| Compound | Space group | Functional | Formation enthalpy [eV/atom] |
|---|---|---|---|
| Al₂Li₂SeTe₃ | C2 | DFT-r2SCAN | -0.95 |